Calculated properties

| crystal | space group | functional | remark | result |
|---|---|---|---|---|
| CaZn5Te6 | P3m1, #156 | PBEsol | - | mh* (harmonic average over directions) 0.351 m₀ |
| CdAc2O4 | I4/mmm, #139 | r2SCAN | - | mh* (harmonic average over directions) 0.592 m₀ |
| Ga2IBr | C2/m, #12 | optPBE-vdW | doubtful: the gap is so narrow that the bands may be inverted | mh* (harmonic average over directions) 0.100 m₀ |
| Sr6Te4SSe | C2/m, #12 | r2SCAN+D3(BJ)-ATM | - | mh* (harmonic average over directions) 0.418 m₀; ΔH_mix relative to Sr6S5Se (C2/m) and Sr6Te5Se (C2/m) 24.44 meV/atom |